Simulation summary

At the DFT-PBEsol level, Lu<sub>2</sub>O<sub>3</sub> (lutetium oxide) (R-3c, No. 167) shows a formation energy of -3.57 eV per atom. When Lu2O3 (Ia-3) is measured, the formation enthalpy is -1878.2 kJ/mol (298.15 K).